Simulation summary

| Crystal | Symmetry | Case | Method | Remark | Result |
|---|---|---|---|---|---|
| tetragonal TiBaO$_{3}$ | P4mm | Cr substitutional on Ti | HSE06 | the perfect host is probably unstable at 0 K; less sure for a partly filled d or f shell; the host's gap is unsure; this method missed its lab check | (2+/+) charge transition level above the VBM 0.58 eV; (2+/+) charge transition level below the CBM 2.79 eV |
| antipolar orthorhombic (Pbca) ZrO2 with Dy on 6.25% of the cation sites and compensating vacancies on 1.56% of the O sites | - | stress-free, one quasi-random Zr30Dy2O63 cell | HSE06 on r2SCAN+rVV10 geometries | not checked against measurements; 4f levels left out | calculated band gap (counting any defect levels) 4.9 eV |
| hydrogen-passivated Si$_{0.5}$Ge$_{0.5}$(100)-2×1 surface with a single H bonded to every dimer atom | - | etch step (*Ge)(*GeH)(*Si)SiH + HCl(g) → (*Ge)(*GeH)SiHCl + *SiH (HCl breaking the Si-Si back bond), reacting Si initially bonded to H (1.49 Å), Si (2.36 Å), Ge (2.40 Å) and Ge (2.45 Å), breaking the 2.36 Å bond, cell area 1.22 nm² | r2SCAN+rVV10 | one random arrangement of the alloy | dipole moment change Δμ$_{z}$ per cell (z pointing out of the surface, after minus before the step, any volatile product removed) -0.14 e Å |
| clean (110) surface of tungsten | - | reaction Mo(C6H6)2 → C12H11Mo* + H* (by C-H scission) at a full inhibitor layer of (dimethylamino)trimethylsilane (bound by SiMe3(NMe2) → SiC5H14N* + ½ H2; 2.0 per nm²), in-plane cell area 1.48 nm² | r2SCAN+rVV10 | not checked against measurements; a structure isn't fully relaxed; the inhibitors move aside, over an unknown barrier | transition-state energy relative to the separated reactants 1.07 eV; transition-state destabilization by the inhibitor (positive if raised), inhibited minus uninhibited surface at their respective best sites 4.92 eV |
| otherwise H-covered diamond(001)-2×1 | - | reaction CH3* → CH2* + H* (decomposition of an adsorbed fragment; the group's H moves to a surface C atom that is bonded to its site) at the two atoms of one dimer (C-CH3 and bare C), 1.01 nm² cell | RPBE//r2SCAN+rVV10 | not checked against measurements | energy change of the reaction -0.21 eV |
| amorphous indium zinc oxide with an atomic In:Zn ratio of 5:1 | - | In atom (bonded to 5 O at 2.06 to 2.29 Å), pristine structure from quench run 1 | r2SCAN | such values missed their lab check, which had only other elements; a learned potential made the glass | QCC C_Q for In-115 -279 MHz; asymmetry parameter η of the electric field gradient tensor 0.18 |
| adsorbed HI on N/Ti-terminated TiN(100) | - | - | detailed balance with unit sticking on r2SCAN+rVV10//rev-vdW-DF2 | the same calculation in rev-vdW-DF2 missed its lab check on binding energies | log₁₀ of the desorption rate coefficient in s⁻¹ at 200 °C 10.5; log₁₀ of the desorption rate coefficient in s⁻¹ at 300 °C 11.1; log₁₀ of the desorption rate coefficient in s⁻¹ at 400 °C 11.6 |
| ferroelectric orthorhombic (Pca2_1) HfO$_{2}$(111) sandwiched between short-circuited Pt(111) electrodes | - | 6-cation-layer monodomain film, abrupt interfaces, face-centered cubic platinum strained to match, cubic fluorite as the polarization reference | PBEsol on r2SCAN+rVV10 geometries | the same calculation in r2SCAN+rVV10 missed its lab check; an electrode reconstructed; includes any change in the interface's bonding | Δφ$_{Bn}$ on switching P from pointing toward the electrode to pointing away from it -0.10 eV |
| a-Si$_{3}$N$_{4}$ with 4.3 NH$_{2}$/nm² and 4.3 NH/nm² | - | reaction [C4H10O3Si]H* + Ru(EtCp)2 → [C4H10O3Si]Ru(EtCp)* + EtCpH (Ru(EtCp)2 = bis(ethylcyclopentadienyl)ruthenium) at a full inhibitor layer of butyltrihydroxysilane (bound by Si(nBu)(OH)3 + NH2* → SiC4H11O3* + NH3; 3.4 per nm²), less one molecule per cell,, in-plane cell area 1.16 nm² | r2SCAN+rVV10 | not checked against measurements; its edge-sharing tetrahedra may be unusually reactive; one patch of a glass that a learned potential made; the reference layer relaxed to a lower form; the slab has a lower form | transition-state energy relative to the separated reactants 1.03 eV; E$_{TS}$ − E$_{IS}$, with the adsorbed state as initial state (IS) 2.28 eV; reaction energy to the adsorbed products, relative to the separated reactants 0.02 eV; ΔE$_{r}$ for non-interacting reactants going to non-interacting products 1.93 eV |
| CsCl-type RhAl(110) / C11b WSi2(110) junction | - | stack order bottom → top, 11:8 coincidence-lattice match, strained by at most 2.1%, twist angle 13° between consecutive crystals' close-packed rows | PBEsol + spin-orbit coupling + Landauer transport | the same calculation in r2SCAN missed its lab check on sharp joins of pure metals; an idealized interface; sensitive to the cell, as the crystal has few channels | specific resistance 15.0 fΩ m²; average reflected fraction of electrons incident from the lower RhAl crystal 88.3 %; mean electron reflection probability for incidence from the upper WSi$_{2}$ 60.9 %; conductance per area from the Landauer formula 0.04982 ×10¹⁵ S/m² |
| gaseous pivalic acid (tBuCOOH) | - | C atom (bonded to 2 O and C), in the isolated-molecule limit | r2SCAN ΔSCF on r2SCAN+rVV10 geometries | - | carbon 1s ionisation energy referred to the vacuum level and calibrated against one measured line 294.58 eV; ΔE$_{B}$(C 1s) relative to C bound to 4 H in CH$_{4}$(g) 3.74 eV; initial-state part of BE(C 1s) − BE(1s of C bonded to 4 H in CH$_{4}$ gas) 4.13 eV; final-state contribution to the C 1s core-level shift relative to C bonded to 4 H in gas-phase CH$_{4}$ -0.39 eV |
| gas-phase elimination of an atomic bromine anion from SiClBr⁻ to leave SiCl | - | - | ωB97M-V//ωB97X-D3(BJ) | not checked against measurements | D(0 K) 1.73 eV |